Calculated properties

Ir8Ni in I4/mmm, (110) surface, 11.4 Å film by LDA -> vacuum work function 5.88 eV
La$_6$AlTe$_2$(10$\bar{1}$0) surface in No. 189, 7.5 Å slab by HISS -> vacuum work function 2.85 eV
Mn$_2$Fe$_5$Al(100) surface in No. 139, 3.9 Å slab by r2SCAN (remark: doubtful) -> vacuum work function 4.48 eV
GdRu$_2$B$_2$(001) surface in No. 70, 9.7 Å slab by HSE06 -> vacuum work function 3.40 eV
Hf2WSi2 in P4/mbm, (100) surface, 9.9 Å film by MS-PBEl -> vacuum work function 3.98 eV
LaAu$_2$In$_2$(100) surface in No. 139, 4.4 Å slab by vdW-DF2 -> vacuum work function 4.05 eV
Pt$_4$Pd$_5$Zn$_4$, slab model of the (110) surface, thickness ≈ 14 Å, indices referred to the ordered cell, Ni substituted for the outermost Pt by HISS (remark: doubtful) -> vacuum work function 4.59 eV
Mg$_5$Bi, slab model of the (10$\bar{1}$0) surface, thickness ≈ 8 Å, indexed as {11-20} in the underlying hexagonal cell, In substituted for the outermost Mg by PBEsol -> vacuum work function 3.86 eV
W3MoN4 in Pmn21, (110) surface, 8.1 Å film by PBEsol -> vacuum work function 3.93 eV
TiRu$_6$Al$_5$(010) surface in No. 65, 6.3 Å slab by r2SCAN -> vacuum work function 4.70 eV
YRuRhSn(110) surface in No. 216, 6.9 Å slab by PBEsol -> vacuum work function 3.84 eV
BaZnGe(11$\bar{2}$0) surface in No. 194, 6.6 Å slab by PBEsol -> vacuum work function 3.33 eV
PbSnSe$_2$ in No. 160, ultrathin sheet, layer count 2 by r2SCAN+rVV10 (remark: doubtful) -> vacuum work function 5.33 eV
Ba$_2$La$_4$As$_3$N$_2$(101) surface in No. 139, 9.5 Å slab by vdW-DF3-opt2 -> vacuum work function 2.50 eV
Ag$_3$GaAl$_2$(010) surface in No. 59, 8.7 Å slab by LDA -> vacuum work function 4.46 eV
MoMn$_2$B$_4$(100) surface in No. 71, 7.5 Å slab by PBEsol -> vacuum work function 5.05 eV
Zr$_2$PS$_2$ in No. 166, ultrathin sheet, layer count 2 by rVV10 -> vacuum work function 5.59 eV
NbRu$_3$Co$_2$Al$_4$(110) surface in No. 99, 8.5 Å slab by HISS -> vacuum work function 4.68 eV
PdAgSn$_4$(101) surface in No. 123, 3.8 Å slab by PBEsol -> vacuum work function 4.30 eV
Ti$_3$Fe$_2$Al(101) surface in No. 123, 5.6 Å slab by PBEsol -> vacuum work function 4.04 eV
Y2Zn2Al, (100) film, about 10 Å thick (on the ordered crystal's own axes), with Gd for the outermost Y by PBEsol -> vacuum work function 2.96 eV
CaPtPdGa$_2$(100) surface in No. 129, 6.1 Å slab by v2-sregTM -> vacuum work function 3.78 eV
MgHf$_2$C(11$\bar{2}$0) surface in No. 160, 4.9 Å slab by HISS -> vacuum work function 3.31 eV
ZrAg$_5$(110) surface in No. 123, 8.3 Å slab by r2SCAN -> vacuum work function 3.95 eV